DFT results

Ca2FePbO6 (I4/m), on the lattice of Sr2FePbO6
functional: DFT-r2SCAN
mean density of states in a window of roughly ±0.2 eV centred on E$_{F}$: 0.026 states/eV per atom
spin polarisation near the Fermi level: 17.32 %
maximum atom-resolved spin moment: 3.358 μB

IrCs$_{2}$Cl$_{4}$IBr (No. 107)
functional: DFT-r2SCAN
mean density of states in a window of roughly ±0.2 eV centred on E$_{F}$: 0.632 states/eV per atom
spin polarisation near the Fermi level: -92.13 %
maximum atom-resolved spin moment: 0.580 μB

TiZnSn (P63/mmc), on the lattice of TiZnAl
functional: DFT-HSE06
mean density of states in a window of roughly ±0.2 eV centred on E$_{F}$: 0.750 states/eV per atom
C11: 91.55 GPa
C12: 376.8 GPa
C13: 141.8 GPa
C33: 231.5 GPa
C44: 81.87 GPa

Sn$_{4}$Ag$_{3}$LiBa$_{2}$ (No. 115)
functional: SCAN
mean density of states in a window of roughly ±0.2 eV centred on E$_{F}$: 0.509 states/eV per atom